* wolframite-type gallium tantalate (P2/c, monoclinic), Gd atom occupying a Ta lattice site (Gd_{Ta}), substituted fraction x = 1/4: DFT (PBEsol) total spin magnetic moment of the cell 5 μ_B, highest spin magnetic moment among all atomic sites 6.607 μ_B
* keatite (SiO2) (P43212), F substituting for O (site 1 of 3), 1 in 24: r2SCAN+rVV10 total spin magnetic moment of the cell 1 μ_B
* monoclinic CsLiCd₃O₄ (Cm, monoclinic), neutral Cd vacancy defect (Vac_{Cd}) (site 1 of 3), 27 atoms per supercell: hybrid DFT (HSE06) total spin magnetic moment of the cell 2 μ_B, highest spin magnetic moment among all atomic sites 0.852 μ_B
* rhombohedral LiLuC₂O₆ (R3̄, rhombohedral), Cd atom occupying a Lu lattice site (Cd_{Lu}), substituted fraction x = 1/4: MVS total spin magnetic moment of the cell 0.997 μ_B, highest spin magnetic moment among all atomic sites 0.073 μ_B
* rhombohedral CrGaB$_{2}$O$_{6}$ (R-3, no. 148), substitutional zinc on the boron site, 1 out of 8: LAK total spin magnetic moment of the cell 11 μ_B, highest spin magnetic moment among all atomic sites 2.839 μ_B
* Ti2BrI5 (Amm2), Cl substituting for I (site 3 of 3), 1 in 20: r2SCAN+D3(BJ)-ATM total spin magnetic moment of the cell 8 μ_B, highest spin magnetic moment among all atomic sites 0.934 μ_B
* trigonal InGaAl₄P₆ (P3m1, trigonal), neutral P vacancy defect (Vac_{P}) (site 4 of 6), 48 atoms per supercell: DFT (r2SCAN) (remark: doubtful: the moment doesn't fit the electron count, so bands are partly filled on this k-mesh) total spin magnetic moment of the cell 0.778 μ_B, highest spin magnetic moment among all atomic sites 0.073 μ_B
* Co3C2Se2O10 (C2/m), Fe substituting for Co (site 1 of 2), 1 in 6: vdW-DF2 total spin magnetic moment of the cell 19 μ_B, highest spin magnetic moment among all atomic sites 3.589 μ_B
* orthorhombic Cd₃S₂Se (Fdd2, orthorhombic), Sb atom occupying a Se lattice site (Sb_{Se}), substituted fraction x = 1/4: hybrid DFT (HSE06) (remark: doubtful) total spin magnetic moment of the cell 0.500 μ_B, highest spin magnetic moment among all atomic sites 0.156 μ_B
* monoclinic CuInW₂O₈ (P2, monoclinic), neutral W self-interstitial (Wᵢ), 24 atoms per supercell: PBEsol+U+SOC (remark: doubtful: the moment doesn't fit the electron count, so bands are partly filled on this k-mesh) total spin magnetic moment of the cell 1.709 μ_B, highest spin magnetic moment among all atomic sites 1.016 μ_B, maximum absolute local orbital moment 0.206 μ_B
* calcite-type ferric borate (R3̄c, rhombohedral), neutral Fe vacancy defect (Vac_{Fe}), 40 atoms per supercell: DFT (PBEsol) total spin magnetic moment of the cell 1.998 μ_B, highest spin magnetic moment among all atomic sites 3.790 μ_B
* SrMnTeO6 (P312), neutral H interstitial, 27-atom cell: TASK total spin magnetic moment of the cell 10 μ_B, highest spin magnetic moment among all atomic sites 3.451 μ_B
* Zn2In3AlO8 (R-3m), Pb substituting for In, 1 in 6: DD-r2SCANH (remark: doubtful) total spin magnetic moment of the cell 0.500 μ_B, highest spin magnetic moment among all atomic sites 0.113 μ_B
* rhombohedral PbGe₂Br₆ (R3̄m, rhombohedral), neutral Br vacancy defect (Vac_{Br}) (site 1 of 3), 36 atoms per supercell: rVV10 (remark: doubtful: the moment doesn't fit the electron count, so bands are partly filled on this k-mesh) total spin magnetic moment of the cell 0.778 μ_B, highest spin magnetic moment among all atomic sites 0.104 μ_B
* Li3Ba2NbN4 (C2/c), neutral Ba vacancy, 60-atom cell: r2SCAN+D3(BJ) total spin magnetic moment of the cell 2 μ_B, highest spin magnetic moment among all atomic sites 0.340 μ_B
* rhombohedral Mg₃IrO₆ (R3̄, rhombohedral), Pt atom occupying an Ir lattice site (Pt_{Ir}) (site 2 of 2), substituted fraction x = 1/4: DFT (r2SCAN) (remark: not the ground state; doubtful: two programs disagree under PBEsol) total spin magnetic moment of the cell 7 μ_B, highest spin magnetic moment among all atomic sites 1.327 μ_B
* SC16 gallium(III) arsenide, Fe atom occupying a Ga lattice site (Fe_{Ga}), substituted fraction x = 1/16: BEEF-vdW (remark: doubtful: the moment doesn't fit the electron count, so bands are partly filled on this k-mesh) total spin magnetic moment of the cell 4.392 μ_B, highest spin magnetic moment among all atomic sites 3.169 μ_B
* rhombohedral Ba₂BiTaO₆, Na atom occupying a Ba lattice site (Na_{Ba}), substituted fraction x = 1/6: DFT (r2SCAN) total spin magnetic moment of the cell 1 μ_B, highest spin magnetic moment among all atomic sites 0.151 μ_B
* orthorhombic CuFe₂S₃ (Pnma, orthorhombic), neutral H in an interstitial position (Hᵢ), 24 atoms per supercell: DFT (PBEsol) (remark: doubtful) total spin magnetic moment of the cell 0.085 μ_B, highest spin magnetic moment among all atomic sites 0.728 μ_B
* cubic silver tetracyanoborate (P4̄3m, cubic), Cl atom occupying a C lattice site (Cl_{C}), 3.57% Cl doping: DFT-LDA total spin magnetic moment of the cell 1 μ_B, highest spin magnetic moment among all atomic sites 0.868 μ_B
* zinc aluminate spinel (Fd3̄m, cubic), Se atom occupying an Al lattice site (Se_{Al}), substituted fraction x = 1/16: optB88-vdW total spin magnetic moment of the cell 1 μ_B, highest spin magnetic moment among all atomic sites 0.477 μ_B
* rhombohedral Y₆ScAlN₈ (R3̄m, rhombohedral), neutral Y vacancy defect (Vac_{Y}) (site 2 of 3), 48 atoms per supercell: r2SCAN+D3(BJ) (remark: doubtful: the moment doesn't fit the electron count, so bands are partly filled on this k-mesh) total spin magnetic moment of the cell 2.373 μ_B, highest spin magnetic moment among all atomic sites 0.310 μ_B
* monoclinic Li₂ScRhO₄ (P2/m, monoclinic), Co atom occupying a Li lattice site (Co_{Li}) (site 2 of 2), substituted fraction x = 1/8: LDA+U (remark: doubtful: the moment doesn't fit the electron count, so bands are partly filled on this k-mesh) total spin magnetic moment of the cell 2.226 μ_B, highest spin magnetic moment among all atomic sites 2.317 μ_B
* In2Si2O7 (C2/m), W substituting for In, 1 in 6: SCAN+rVV10 total spin magnetic moment of the cell 3 μ_B